Calculated properties

[PBEsol+DMFT] MnCoGe in #194, -2.25% strain applied along the [112̄0] axis: maximum PM-phase persistent d-shell moment = 2.714 μ_B, largest instantaneous d-shell magnetic moment = 3.067 μ_B
[PBEsol+DMFT] AgMnZnAsTe₄ in #82: maximum PM-phase persistent d-shell moment = 4.792 μ_B, largest instantaneous d-shell magnetic moment = 4.815 μ_B
[PBEsol+DMFT] RuFe₃Cd₄ in #123: maximum PM-phase persistent d-shell moment = 2.474 μ_B, largest instantaneous d-shell magnetic moment = 2.640 μ_B
[PBEsol+DMFT] TaCo₂Ni in #119, sheared by +3% between the [100] and [001] axes: maximum PM-phase persistent d-shell moment = 0.503 μ_B, largest instantaneous d-shell magnetic moment = 1.491 μ_B, mass enhancement m*/m = 1.736
[PBEsol+DMFT] Co₃Pd in #187: maximum PM-phase persistent d-shell moment = 1.077 μ_B, largest instantaneous d-shell magnetic moment = 1.710 μ_B, mass enhancement m*/m = 2.646
[PBEsol+DMFT] Co4NiCu in P3m1: maximum PM-phase persistent d-shell moment = 0.996 μ_B, largest instantaneous d-shell magnetic moment = 1.652 μ_B, mass enhancement m*/m = 2.375
[PBEsol+DMFT] Hf₃PdNi₂ in #123: maximum PM-phase persistent d-shell moment = 0.089 μ_B, largest instantaneous d-shell magnetic moment = 1.056 μ_B, mass enhancement m*/m = 1.122
[PBEsol+DMFT] Ta₃Co₇NiAl in #156: maximum PM-phase persistent d-shell moment = 0.368 μ_B, largest instantaneous d-shell magnetic moment = 1.507 μ_B, mass enhancement m*/m = 1.509